{"formula": "ordered Sr0.25Ca0.75Si", "sg": "Pmm2", "xc": "DFT-r2SCAN", "remark": "metallic, and in good metals electrons carry most of the heat", "Wiedemann–Franz electronic thermal conductivity at 300 K [W/(m·K)]": 16, "B/G": 1.39, "P-wave velocity V_P [km s⁻¹]": 6.23, "shear sound velocity [km s⁻¹]": 3.78, "average sound velocity [km s⁻¹]": 4.17, "Debye temperature θ_D [K]": 427, "minimum lattice thermal conductivity κ_min [W/(m·K)]": 0.90}
{"formula": "W2ZnCuO8", "sg": "P1", "xc": "DFT-r2SCAN", "nearest-neighbour bond length d(W–O) [Å]": 1.77, "nearest-neighbour bond length d(Cu–O) [Å]": 1.96, "nearest-neighbour bond length d(Zn–O) [Å]": 2.01}
{"formula": "Bi2Ba7AsO2", "sg": "I4/mmm", "xc": "r²SCAN+rVV10", "magnitude of C_Q(As) [MHz]": 19.1, "highest NQR transition frequency for As [MHz]": 9.54, "principal component of the electric field gradient at the oxygen site [×10²¹ V/m²]": 2.18, "η_Q(O)": 0.00, "magnitude of C_Q(O) [MHz]": 1.35, "highest NQR transition frequency for O [MHz]": 0.404}
{"formula": "Li6Co2OF11", "sg": "P1", "xc": "r²SCAN+U", "electron effective mass m* [m_e]": 15.00}